Relaxed structures from a DFT study of the reaction Al(CH3CH(CH2)CH3)3* → Al(CH3CH(CH2)CH3)2* + CH3CH(CH2)CH3* on Al/Sc-terminated Al3Sc(111) precovered with 2.0 (MeCp) per nm²

They can include metastable forms and reference structures, such as a clean host or a free molecule. Learned potentials proposed many of the starting structures, and made any amorphous part.

A slab (Al84C24H28Sc28), relaxed in rev-vdW-DF2 with the first 56 atoms held:
164
Lattice="15.3199 0 0 -7.66 13.2674 0 0 0 27.5" pbc="T T F"
Sc 0 0 6
Al 7.66 0 6
Al 2.736 0.948 6
Al 10.396 0.948 6
Sc 5.471 1.895 6
Al 13.131 1.895 6
Al 0.547 2.843 6
Al 8.207 2.843 6
Al 3.283 3.791 6
Sc 10.943 3.791 6
Al -1.641 4.738 6
Al 6.019 4.738 6
Sc 1.094 5.686 6
Al 8.754 5.686 6
Al -3.83 6.634 6
Al 3.83 6.634 6
Al -1.094 7.581 6
Sc 6.566 7.581 6
Al 1.641 8.529 6
Al 9.301 8.529 6
Sc -3.283 9.477 6
Al 4.377 9.477 6
Al -0.547 10.424 6
Al 7.113 10.424 6
Al -5.471 11.372 6
Sc 2.189 11.372 6
Al -2.736 12.32 6
Al 4.924 12.32 6
Al 6.019 0.316 8.364
Al 13.678 0.316 8.364
Al 1.094 1.264 8.364
Sc 8.754 1.264 8.364
Al 3.83 2.211 8.364
Al 11.49 2.211 8.364
Sc -1.094 3.159 8.364
Al 6.566 3.159 8.364
Al 1.641 4.107 8.364
Al 9.301 4.107 8.364
Sc 4.377 5.054 8.364
Al 12.037 5.054 8.364
Al -0.547 6.002 8.364
Al 7.113 6.002 8.364
Al 2.189 6.95 8.364
Sc 9.848 6.95 8.364
Al -2.736 7.897 8.364
Al 4.924 7.897 8.364
Sc 0 8.845 8.364
Al 7.66 8.845 8.364
Al -4.924 9.793 8.364
Al 2.736 9.793 8.364
Al -2.189 10.74 8.364
Sc 5.471 10.74 8.364
Al 0.547 11.688 8.364
Al 8.207 11.688 8.364
Sc -4.377 12.636 8.364
Al 3.283 12.636 8.364
Sc 12.039 0.641 10.716
Sc 2.193 2.532 10.731
Sc 7.673 4.433 10.713
Al 2.778 5.365 10.748
Sc -2.188 6.313 10.716
Al 0.526 7.298 10.74
Sc 3.277 8.214 10.722
Sc 8.76 10.121 10.714
Sc -1.088 12.006 10.708
Al -5.98 12.952 10.742
Al 4.392 0.648 10.822
Al -0.556 1.618 10.766
Al 7.102 1.592 10.837
Al 9.812 2.489 10.77
Al 4.935 3.458 10.802
Al 12.623 3.471 10.766
Al -0.024 4.394 10.765
Al 10.394 5.407 10.752
Al 5.482 6.336 10.83
Al 8.192 7.273 10.807
Al -4.365 8.219 10.826
Al 6.04 9.142 10.8
Al -1.654 9.159 10.814
Al 1.105 10.122 10.826
Al -3.819 11.036 10.808
Al 3.827 11.067 10.824
Al 6.536 11.975 10.759
Al 1.646 12.948 10.833
Sc -0.004 0.014 13.042
Sc 10.955 3.785 13.045
Al 5.951 4.718 13.045
Sc 1.08 5.68 13.035
Al 7.681 0.066 13.129
Al 2.67 0.878 13.109
Al 10.369 1.009 13.147
Al 3.254 3.888 13.131
Al 8.845 5.675 13.135
Al -1.032 7.577 13.128
Al 1.579 8.467 13.112
Al 9.299 8.464 13.057
Al 4.471 9.516 13.051
Al -0.536 10.365 13.081
Al -5.49 11.448 13.13
Al -2.787 12.314 13.057
Al 4.999 12.32 13.141
Al 8.238 2.839 13.192
Al 3.779 6.591 13.154
Al 11.456 6.571 13.159
Al 7.096 10.477 13.16
Al 13.148 1.918 13.264
Al 0.533 2.851 13.299
Al -1.642 4.724 13.287
Sc -3.285 9.448 13.629
Sc 2.215 11.368 13.594
Sc 5.401 1.903 13.664
Sc 6.567 7.573 13.661
H 3.372 0.382 15.718
C 4.199 1.088 15.734
C 4.063 2.502 15.734
H 3.121 3.048 15.727
H 7.388 5.251 15.692
C 6.991 6.263 15.738
H 2.675 8.93 15.659
C -4.611 9.437 15.746
H 9.626 9.464 15.736
C 2.5 10.005 15.679
H 4.757 5.982 15.783
C 5.621 6.642 15.79
C -3.791 8.276 15.84
H 0.282 10.101 15.83
C -3.764 10.57 15.827
C 1.229 10.626 15.784
H 7.761 10.55 15.841
H 4.563 10.885 15.817
C 3.486 11.029 15.775
C 5.574 0.778 15.928
H 8.428 1.626 15.935
C 5.356 3.054 15.948
H -4.138 7.246 15.915
C 7.773 7.438 15.919
H -4.092 11.603 15.878
C 1.431 12.022 15.933
H 12.195 0.344 15.998
H 8.853 7.448 16.03
C 5.573 8.045 15.992
H -0.35 8.052 15.977
C -2.439 8.684 15.994
C -2.428 10.109 15.951
C 2.833 12.279 15.954
H 10.629 1.179 16.065
C 6.291 1.999 16.093
H 5.578 4.103 16.106
C 6.899 8.544 16.104
H -1.564 10.745 16.124
H 0.654 12.759 16.116
H -1.676 13.046 16.059
H -1.526 6.737 16.155
H 4.674 8.625 16.172
C 11.167 0.276 16.389
C -1.32 7.784 16.422
C 7.703 2.156 16.569
H 8.001 3.214 16.585
C 7.265 9.915 16.596
H 6.368 10.458 16.927
H 11.227 0.304 17.491
H -1.204 7.833 17.519
H 7.944 9.842 17.461
H 7.804 1.766 17.597
